Calculated properties

1. Y₃LuSc₄In₂N₁₀ (#5): DFT-HSE06 mean distance from Y to its 6 nearest neighbours 2.365 Å, mean distance from Lu to its 6 nearest neighbours 2.366 Å